Calculated properties

Calculations on a Fe-on-Co substitution (FeCo) in YCo2SiP (I4mm) (1 in 10) with LDA yield an electronic density of states near the Fermi level (within about 0.4 eV) of 0.687 states/eV per atom, a total spin magnetic moment of the cell of 0.000 μB and a max. atomic spin moment ms of 0.000 μB.
Calculations on a neutral Zr vacancy (site 3 of 3) in Zr3Ta5C8 (Cm) (48-atom cell, from the pure elements) with r²SCAN yield a defect formation energy of 7.3 eV.